Simulation summary

According to r²SCAN, tetragonal Ge1 La2 Mo1 O8 (I-4) has a hole eff. mass (ab plane) of 5.5 m_e and a c-axis hole mass m_h,c of 5.9 m_e. According to r2SCAN+rVV10, tetragonal Ca4 Pb1 Po5 (I4/mmm) has a hole eff. mass (ab plane) of 0.13 m_e. According to r2SCAN+rVV10, monoclinic Br4 Ga1 In2 K1 (P2/m) has a hole effective mass at 7 degrees from the crystallographic c direction of 0.32 m_e and a hole mass m_h (⊥ to that direction) of 0.34 m_e. According to r2SCAN+rVV10, orthorhombic Ba1 Mg1 Sr1 Te3 (Pnma) has a c-axis hole mass m_h,c of 0.76 m_e, an effective hole mass parallel to a of 0.98 m_e and a b-axis hole effective mass of 1.6 m_e. At the r2SCAN+rVV10 level, monoclinic As1 In3 P2 (Cc) shows a hole effective mass at 7° from the normal to the ab plane of 0.40 m_e, a hole eff. mass (7° from a) of 0.50 m_e and a b-axis hole effective mass of 0.53 m_e. At the r²SCAN level, monoclinic Lu2 O11 Ti4 (C2/c) shows a hole effective mass at 30° from the normal to the ab plane of 3.3 m_e, a hole eff. mass (30° from a) of 13 m_e and a b-axis hole effective mass of 13 m_e. According to r2SCAN+rVV10, monoclinic Br5 Nd1 Sm1 (P2_1/m) has a b-axis hole effective mass of 2.8 m_e and a hole effective mass at 2 degrees from the crystallographic c direction of 46 m_e. According to r²SCAN, monoclinic O6 Rh1 Y2 Zn1 (P2_1/c) has a b-axis hole effective mass of 3.9 m_e, a hole eff. mass (10° from a) of 7.2 m_e and a hole effective mass at 10° from the normal to the ab plane of 18 m_e. According to r2SCAN+rVV10, monoclinic Bi2 Cs3 Pm1 Te6 (C2/m) has a b-axis hole effective mass of 0.85 m_e, a hole eff. mass (2° from a) of 0.88 m_e and a hole effective mass at 2° from the normal to the ab plane of 4.9 m_e. At the r2SCAN+rVV10 level, KHg2AlSe4 (I222) shows a c-axis hole mass m_h,c of 0.96 m_e, a b-axis hole effective mass of 1.5 m_e and an effective hole mass parallel to a of 1.6 m_e. According to r²SCAN, monoclinic Fr5 O6 Os1 (C2/m) has a m_h* normal to the bc plane of 4.0 m_e, a c-axis hole mass m_h,c of 5.3 m_e and a b-axis hole effective mass of 7.6 m_e. At the r2SCAN+U+rVV10 level, orthorhombic Br5 Cl1 Cs2 V1 (Fmm2) shows a b-axis hole effective mass of 0.95 m_e, an effective hole mass parallel to a of 1.0 m_e and a c-axis hole mass m_h,c of 32 m_e. At the r2SCAN+U level, TbCrO4 (I4122) shows a hole eff. mass (ab plane) of 11 m_e and a c-axis hole mass m_h,c of 3.1 m_e. According to r2SCAN+rVV10, orthorhombic Ag1 Al1 Se1 Te1 (I2_12_12_1) has an effective hole mass parallel to a of 0.87 m_e, a c-axis hole mass m_h,c of 0.99 m_e and a b-axis hole effective mass of 1.1 m_e. According to r²SCAN, rhombohedral La4 O12 Ti3 (R-3) has a hole eff. mass (ab plane) of 4.4 m_e and a c-axis hole mass m_h,c of 1.4 m_e. At the r2SCAN+rVV10 level, monoclinic Bi1 Cl6 In1 (C2) shows a hole effective mass m_h* at 9° to the [101] axis of 1.8 m_e, a b-axis hole effective mass of 5.0 m_e and a hole effective mass m_h* at 13° to the [10−1] axis of 6.9 m_e. At the r²SCAN level, orthorhombic Ac2 Mg1 Mn1 S5 (Cmc2_1) shows a b-axis hole effective mass of 5.3 m_e, a c-axis hole mass m_h,c of 5.8 m_e and an effective hole mass parallel to a of 7.6 m_e. At the r2SCAN+rVV10 level, orthorhombic La1 Rb1 S3 Zn1 (Cmcm) shows an effective hole mass parallel to a of 0.77 m_e, a b-axis hole effective mass of 5.4 m_e and a c-axis hole mass m_h,c of 20 m_e. At the r²SCAN level, tetragonal Mn1 N4 W1 Zn2 (I-42m) shows a hole eff. mass (ab plane) of 0.98 m_e and a c-axis hole mass m_h,c of 1.0 m_e. At the r2SCAN+rVV10 level, rhombohedral At1 N1 Sr2 (R-3m) shows a hole eff. mass (ab plane) of 6.7 m_e. According to r2SCAN+rVV10, monoclinic Bi1 Se3 Y1 (P2_1/m) has a hole effective mass at 5° from the normal to the ab plane of 0.32 m_e, a b-axis hole effective mass of 1.2 m_e and a hole eff. mass (5° from a) of 1.8 m_e. At the r²SCAN level, monoclinic ordered Rb0.5Li1.5Se (C2/m) shows a hole effective mass at 6 degrees from the crystallographic c direction of 0.69 m_e, a b-axis hole effective mass of 3.0 m_e and a hole effective mass m_h* at 6° from the (100) normal of 8.9 m_e. At the r²SCAN level, monoclinic Cl2 K2 N4 O8 Pt1 (P2_1/c) shows a hole effective mass at 13 degrees from the crystallographic c direction of 1.9 m_e, a b-axis hole effective mass of 4.8 m_e and a hole effective mass m_h* at 13° from the (100) normal of 10 m_e. At the r²SCAN level, Ca4SiN4 (P-1) shows a hole effective mass m_h* at 27° to the [10−1] axis of 1.1 m_e, a m_h* (9° from b) of 2.0 m_e and a hole effective mass m_h* at 17° to the [101] axis of 6.5 m_e.